DFT results

Q: What does rev-vdW-DF2 give for additional O adatom on Al/Co-terminated CoAl(110) already covered with 13.2 O per nm² (0.91 nm² cell) (remark: the surface itself rearranges; the layer rearranges into a higher form than its reference, and a lower one may exist; an adsorbed state may be short-lived; may include a further rebuilding of the surface)?
A: The d(O_ads–Al_surf), shortest is 1.76 Å and the d(O_ads–Co_surf), shortest is 1.98 Å.

Task: estimate the r2SCAN+rVV10 result for EtOH adsorbed on hydroxylated α-Al2O3(0001), with 5.1 terminal OH and 5.1 bridging OH per nm² (coverage 0.73 per nm², intact) (remark: a bond of the surface opens).
Answer: length of the shortest adsorbate-to-surface O-Al bond 1.99 Å, minimum H···O distance of the O–H···O hydrogen bonds donated by the adsorbate 1.91 Å, largest-magnitude change in O-H bond length on adsorption (signed) 0.028 Å and largest-magnitude change in C-O bond length on adsorption (signed) 0.025 Å